Calculated properties

ordered Mg0.5Zn0.5Se (Pmn2_1) by r²SCAN+rVV10 => VB1–VB2 splitting 0.01 eV
LiCeClF4 (C2/m) by r2SCAN => VB1–VB2 splitting 0.29 eV
Ba3ZnON2 (P4/mmm) by r2SCAN => VB1–VB2 splitting 0.00 eV
C10H21NO7 (P2_1) by r²SCAN+rVV10 => VB1–VB2 splitting 0.00 eV
Ba3H5Br (Cmcm) by r2SCAN => VB1–VB2 splitting 0.12 eV
Tl2NpTa3O12 (R-3m) by r2SCAN => VB1–VB2 splitting 0.27 eV
Sc2Zr8O19 (P-4m2) by r2SCAN => VB1–VB2 splitting 0.46 eV
Ba6N2Te3 (R-3c) by r²SCAN+rVV10 => VB1–VB2 splitting 0.00 eV
NaSrP3O9 (P-1) by r2SCAN => VB1–VB2 splitting 0.01 eV
C14H16FN5O3 (P-1) by r²SCAN+rVV10 => VB1–VB2 splitting 0.03 eV
Ca(BF4)2 (C2/m) by r²SCAN+rVV10 => VB1–VB2 splitting 0.00 eV
Mg2ZnWN4 (I-42m) by r2SCAN => VB1–VB2 splitting 0.15 eV